First-principles data

HgBeS2 (mercury beryllium sulfide) [I-42d, No. 122], (102) face, terminated by S over Hg2Be2S2
functional: r²SCAN
average surface stress (f_xx + f_yy)/2 (positive in tension): 0.1 N/m

Ba11In6O3 (barium indium oxide) [I4/mcm, No. 140], (101) face, terminated by Ba over Ba and In2O
functional: r²SCAN
electron work function: 2.43 eV

zincblende cadmium(II) telluride, chromium on the cadmium site
functional: r2SCAN+rVV10 with HSE06 band edges
E_ZPL (electron capture, initial charge +1): 1.18 eV
Franck–Condon shift for electron capture at charge +1: 0.18 eV
⟨ħω⟩ (e⁻ capture, initial q = +1): 15 meV
lower bound on the HR factor for electron capture at charge +1: 12.4
classical NMP barrier (e⁻ capture, initial charge state +1): 1.38 eV
E_em (radiative e⁻ capture, initial charge +1): 1.00 eV

TlPuBr4 [C2/m]
functional: r2SCAN+rVV10
monolayer total magnetic moment: 5 μB per formula unit
overall nucleus-to-nucleus thickness of the 2D sheet: 3.19 Å
repeat distance per layer in the bulk: 5.70 Å
min. interlayer contact length: 3.67 Å

MgAl2Si2 (magnesium aluminum silicide) [P-3m1, No. 164], (0001) face, terminated by half a plane of Mg over Si
functional: r²SCAN
electron work function: 2.95 eV

GdFeO3-type barium zirconium trisulfide, nitrogen on the sulfur site, Wyck. 4c, x/a = 0.5, y/b = 0.25, z/c = 0.56
functional: r2SCAN+rVV10 with HSE06 band edges
emission bandwidth at 300 K for electron capture by a center of charge 0: 0.38 eV

diamond cubic elemental silicon, tellurium–carbon complex (Te_Si–C_i)
functional: HSE
E_bind (> 0 is attractive) for Te_Si[2+] + C_i[0] ⇌ (Te_Si–C_i)[2+]: 0.87 eV

CuInTiS4 (copper indium titanium sulfide) [Imma, No. 74], (011) face, terminated by In over Cu
functional: r²SCAN
electron work function: 5.00 eV